{"compound": "4H-carborundum", "system": "complex formed by a substitutional Al impurity at the Si site and a missing C atom, 4H polytype, charge state -1, point group Cs", "method": "RPBE at r2SCAN's lattice", "remark": "the ground state's spin is unsure", "average Al–C bond length over 3 bonds to the defect Al [angstrom]": 1.997}